* RuSbBr6 (No. 162), on the lattice of RuIrBr6: PBE+D3(BJ) near-Fermi-level density of states (DOS, window half-width ≈ 0.2 eV) 0.710 states/eV per atom, spin polarization P close to the Fermi level -56.79 %, largest local magnetic moment (spin contribution) 0.515 Bohr magnetons